First-principles data

cubic SrTiO3 (Pm-3m) with Ce/(Ce+Sr) = 6.25% (1.0×10²¹ cm⁻³), regularly spaced neutral dopants, constrained to the pristine r2SCAN cell, no SO coupling by DFT (r2SCAN) (remark: not checked against measurements; forms that distort the whole host were lower) -> computed mean energy of the majority-spin Ce f level in the gap (above the valence band edge) 1.87 eV, computed bottom of the majority-spin Ce f level in the gap (above the valence band edge) 1.85 eV, computed top of the majority-spin Ce f level in the gap (above the valence band edge) 1.88 eV, filling of the majority-spin Ce f level in the gap 100 %, share on Ce of the majority-spin Ce f level in the gap 95 %